Calculated properties

Calculations on monoclinic InSc$_5$N$_6$ in C2/m (under biaxial strain of -0.8% in the (001) plane) with DFT-PBE yield an effective mass of electrons of 0.39 m_0.
Calculations on CdI2-type hafnium disulfide (+2% strain along the [1$\bar{1}$00] axis, no transverse cell relaxation) with PBE+D3(BJ) (remark: doubtful) yield an effective mass of electrons of 0.57 m_0.
Calculations on a 2D sheet of GaAl$_2$In$_3$Se$_4$Te$_2$ (uniaxial strain of +3% parallel to the shortest primitive vector) with DFT-PBEsol yield an effective mass of electrons of 0.21 m_0.
Calculations on rhombohedral ordered Ge$_{0.1}$Si$_{0.9}$ in R3m with AM05 yield an effective mass of electrons of 0.27 m_0.
Calculations on trigonal GaAgCs$_2$Cl$_6$ in P$\bar{3}$m1 (under uniaxial strain of +0.8% in the [0001] direction) with PBE+D3(BJ) yield an effective mass of electrons of 0.70 m_0.
Calculations on orthorhombic ordered Sr$_{0.5}$Ba$_{0.5}$TiO$_3$ in Amm2 with vdW-DF-cx yield an effective mass of electrons of 0.61 m_0.
Calculations on a sheet of GeS with revPBE (remark: doubtful) yield an effective mass of electrons of 0.54 m_0.
Calculations on hexagonal boron nitride in P$\bar{6}$m2 (under biaxial strain of +1% in the (0001) plane) with r2SCAN+rVV10 (remark: doubtful: the k-points may have missed a band edge, or a crossing of bands) yield an effective mass of electrons of 0.79 m_0.
With r2SCAN+rVV10, we obtain for monoclinic AlB$_3$N$_4$ in C2/m (+1% biaxial strain in (001), no Poisson relaxation) an effective mass of electrons of 0.86 m_0.
With MS2, we obtain for γ-HMnO$_2$ an effective mass of electrons of 1.63 m_0.
With RPBE+D3, we obtain for InAlAs2 in Pmn21 an effective mass of electrons of 0.06 m_0.
Calculations on Zr4HfO10 in Immm with r2SCAN+D3(BJ)-ATM yield an effective mass of electrons of 0.89 m_0.
With PBE+D3, we obtain for chalcopyrite MgSiP2 in I-42d (+1.5% biaxial strain in the (001) plane) an effective mass of electrons of 0.36 m_0.
With GFN1-xTB (tight binding), we obtain for W4S7Se in P3m1 (+1% biaxial strain in the (0001) plane) an effective mass of electrons of 0.57 m_0.
Calculations on corundum-type rhodium(III) oxide (under biaxial strain of +1.5% in the (10$\bar{1}$0) plane) with revTPSS yield an effective mass of electrons of 2.34 m_0.
Calculations on ZnK4AsP in R3m, rhombohedral (+3% [11-20] uniaxial strain, lateral dimensions fixed) with DFT-PBEsol yield an effective mass of electrons of 0.25 m_0.
With DFT-PBEsol, we obtain for tetragonal Zr$_2$PbBaO$_6$ in I4mm (+1.6% biaxial strain in (001), no Poisson relaxation) an effective mass of electrons of 0.60 m_0.
With DFT-PBE, we obtain for K2HF in P4/mmm (+3% biaxial strain in the (110) plane) an effective mass of electrons of 0.75 m_0.
Calculations on rhombohedral ordered Sc$_{0.6}$In$_{0.4}$N in R$\bar{3}$m with PBE+rVV10L yield an effective mass of electrons of 0.62 m_0.
Calculations on hexagonal GaAlBaO$_3$H$_2$ in P$\bar{6}$2c with DFT-PBEsol yield an effective mass of electrons of 1.15 m_0.
With SCAN, we obtain for monoclinic ordered Ba$_{0.5}$Sr$_{0.5}$Hf$_{0.5}$Zr$_{0.5}$O$_3$ in P2/m an effective mass of electrons of 0.53 m_0.
Calculations on 3R-tungsten disulfide (under uniaxial strain of +2% in the [0001] direction) with DFT (LDA) yield an effective mass of electrons of 0.51 m_0.
With DFT-r2SCAN, we obtain for CaS in Fm-3m (on the lattice of CaSe) an effective mass of electrons of 0.47 m_0.
Calculations on monoclinic ruthenium tetroxide in C2/c (under uniaxial strain of +1.6% in the [001] direction) with r2SCAN+D3(BJ) yield an effective mass of electrons of 2.46 m_0.
With DFT-PBE, we obtain for alpha-tellurium dioxide (under uniaxial strain of -3.6% in the [110] direction) an effective mass of electrons of 0.69 m_0.
Calculations on MgAl2SnO6 in P-3m1 (-3% biaxial strain in the (0001) plane, other dimensions held) with PBE+D3(BJ) (remark: doubtful: the gap is so narrow that the bands may be inverted) yield an effective mass of electrons of 0.38 m_0.
Calculations on rhombohedral Al$_2$B$_3$N$_5$ in R3m (under uniaxial strain of +3% in the [0001] direction) with DFT-PBE yield an effective mass of electrons of 0.47 m_0.
With DFT-PBE, we obtain for trigonal PbSi$_5$C$_5$Sn in P3 an effective mass of electrons of 0.33 m_0.
With DFT-PBEsol, we obtain for tetragonal hafnium oxide in P4$_2$/nmc (+4.5% biaxial strain in (001), no Poisson relaxation) an effective mass of electrons of 0.71 m_0.
With DFT (LDA), we obtain for tetragonal InYAg$_2$Se$_4$ in I$\bar{4}$ an effective mass of electrons of 0.18 m_0.
With DFT-r2SCAN, we obtain for rhombohedral AsSbSTe$_2$ in R3m an effective mass of electrons of 0.16 m_0.
Calculations on tetragonal ordered PbZr$_{0.5}$Hf$_{0.5}$O$_3$ in I4mm with TPSS yield an effective mass of electrons of 0.32 m_0.